Simulation summary

Calculations on hexagonal LaCu2Si (space group No. 194) with r2SCAN yield a spin polarisation of the current, negative for the minority spin of -10 %, a lowest plasma frequency of any direction of 3.40 eV, a highest plasma frequency of any direction of 4.52 eV, a resistivity times mean free path of 17.3 10⁻¹⁶ Ω m², a resistivity times mean free path, along the best axis of 15.9 10⁻¹⁶ Ω m² and a resistivity times mean free path, along the worst axis of 21.0 10⁻¹⁶ Ω m².

With HSE06, we obtain for cubic aluminum phosphide (space group No. 223) a volume of 25 Å³/atom.

Calculations on the (013) facet of orthorhombic Hf2Se3 (space group No. 70) with r2SCAN yield a surface energy of 0.5 J/m2.

Calculations on the (100) surface of BaSrBiInO6 (space group Pc) with r2SCAN yield a surface energy of 1.2 J/m2.

Calculations on cubic Fe13Si3 (space group No. 221) with r2SCAN yield a largest atomic moment of 2.85 μB, a magnetisation of 2.01 T, a size of the spin polarisation at Fermi level of 48 % and a lead of parallel spins over the best other order of 94 meV per magnetic atom.

Calculations on monoclinic Rb4AsCl3 (space group No. 4) with r2SCAN+rVV10 yield a bulk modulus of 17 GPa.

Calculations on MgB12 (space group Fm-3m) with G0W0 from r2SCAN yield a calculated band gap by G0W0 of 1.10 eV.

Calculations on trigonal Pd20In4B3 (space group No. 164) with r2SCAN yield a net moment of 0.0 μB/atom.

With r2SCAN, averaged at 300 K, over all directions, we obtain for orthorhombic Be2GeSiN4 (space group No. 31) a mean hole mass of 1.76 mₑ.

Calculations on rhombohedral HgCdHf2O6 (space group No. 146) with NEVPT2 yield an energy of Ni²⁺'s ³T2 band of 0.68 eV, an energy of Ni²⁺'s ³T1(F) band of 1.18 eV and an energy of Ni²⁺'s ³T1(P) band of 2.90 eV.

Calculations on Sr3Ga2Ge4O14 (space group P321) with r2SCAN yield a density of 5.10 g/cm³, an energy above competing phases of 0 meV/atom and a cohesive energy of 5.23 eV/atom.

With r2SCAN+U, we obtain for tetragonal NaCa2Mn2(AsO4)3 (space group No. 142) a bulk modulus of 103 GPa.

Calculations on monoclinic dibarium ferrite (space group No. 4) with r2SCAN+U yield a net moment of 0.0 μB/atom.

Calculations on rhombohedral Ba3MgCdAs2Se2 (space group No. 160) with r2SCAN yield an electronic permittivity by r2SCAN of 6.91.

Calculations on PbS2 (space group I4/mcm) with r2SCAN+rVV10 yield a mean surface energy of the equilibrium shape of 0.45 J/m², a share of the equilibrium shape on its main form of face of 66 %, a flatness of the equilibrium shape of 1.21, an elongation of the equilibrium shape of 1, a sphericity of the equilibrium shape of 0.93 and a formation energy of a 5 nm particle of -0.336 eV per atom.

Calculations on tetragonal Pd2Cu10AgAu11 (space group No. 115) with r2SCAN yield a net moment of 0.0 μB/atom.

Calculations on Zr2AlN MAX phase with r2SCAN+rVV10 yield a bulk modulus of 153 GPa.

With r2SCAN, we obtain for the (001) facet of monoclinic sodium bismuth sulfide (space group No. 15) a surface energy of 0.3 J/m2.

Calculations on rhombohedral CeIn(BO3)2 (space group No. 148) with HSE06 (remark: the magnetic order is undecided) yield a net moment of 0.1 μB/atom.

With r2SCAN, we obtain for Ga3F8 (space group Cc) a net moment of 0.0 μB/atom.

Calculations on the (1-10) facet of triclinic (C16H17ONSe)(C16H17O2N) (space group No. 1) with r2SCAN+D4 yield a surface energy of 0.1 J/m2.

Calculations on the (20-1) facet of monoclinic Pd5Ge2 (space group No. 15) with r2SCAN yield a work function of 4.8 eV.

Calculations on hexagonal LiNiAl2 (space group No. 194) with r2SCAN yield a shear modulus of 61 GPa and a Young's modulus of 151 GPa.

Calculations on trigonal Sr2CaF6 (space group No. 164) with HSE06 yield a calculated band gap of 9.0 eV.